Simulation summary

compound & space group & system & method & Li vacancy migration barrier [eV] \\
\hline
Li3NbO4 & P-3m1 & ion: Li, by: vacancy, directions: 1 & r²SCAN (on a learned potential's structures, which DFT didn't relax again where its forces were small, with any size correction from that potential's own relaxations) & 0.46 \\